At the r2SCAN meta-GGA level, Li3Tc2O6 (space group C2/m) shows a field gradient Vzz (Tc) of -4.76 ×10²¹ V/m², a field gradient's asymmetry (Tc) of 0.88, a quadrupole coupling size (Tc) of 14.8 MHz and a highest NQR line (Tc) of 2.31 MHz.

According to r2SCAN meta-GGA, Mg3CuAu6 (space group P2_1/m) has a field gradient Vzz (Cu) of 1.53 ×10²¹ V/m², a field gradient's asymmetry (Cu) of 0.57, a quadrupole coupling size (Cu) of 8.15 MHz and a highest NQR line (Cu) of 4.29 MHz.

According to r2SCAN meta-GGA, ErMoO4Cl (space group C2/m) has a field gradient Vzz (Mo) of 7.78 ×10²¹ V/m², a field gradient's asymmetry (Mo) of 0.10, a quadrupole coupling size (Mo) of 4.14 MHz, a highest NQR line (Mo) of 1.24 MHz, a field gradient Vzz (Cl) of 4.15 ×10²¹ V/m² and a field gradient's asymmetry (Cl) of 0.46.

According to r2SCAN+rVV10, CdBi2 (space group I4_122) has a field gradient Vzz (Cd) of 3.77 ×10²¹ V/m², a field gradient's asymmetry (Cd) of 0.09, a field gradient Vzz (Bi) of -40.1 ×10²¹ V/m², a field gradient's asymmetry (Bi) of 0.59, a quadrupole coupling size (Bi) of 410 MHz and a highest NQR line (Bi) of 66.3 MHz.

According to r2SCAN meta-GGA, Tl2Y4Cu4S9 (space group C2/m) has a field gradient Vzz (Tl) of -6.30 ×10²¹ V/m² and a field gradient's asymmetry (Tl) of 0.26.

At the r2SCAN meta-GGA level, Ta6MnAl6 (space group R-3m) shows a field gradient Vzz (Mn) of 0.64 ×10²¹ V/m², a field gradient's asymmetry (Mn) of 0.25, a quadrupole coupling size (Mn) of 5.08 MHz, a highest NQR line (Mn) of 1.51 MHz, a field gradient Vzz (Al) of -1.07 ×10²¹ V/m² and a field gradient's asymmetry (Al) of 0.71.

According to r2SCAN meta-GGA, MgAu2 (space group C2/m) has a field gradient Vzz (Mg) of 0.34 ×10²¹ V/m², a field gradient's asymmetry (Mg) of 0.90, a quadrupole coupling size (Mg) of 1.65 MHz and a highest NQR line (Mg) of 0.444 MHz.

According to r2SCAN+rVV10, MgCd2I6 (space group C2/m) has a field gradient Vzz (Mg) of 0.06 ×10²¹ V/m², a field gradient's asymmetry (Mg) of 0.30, a quadrupole coupling size (Mg) of 0.289 MHz, a highest NQR line (Mg) of 0.085 MHz, a field gradient Vzz (Cd) of -0.23 ×10²¹ V/m² and a field gradient's asymmetry (Cd) of 0.75.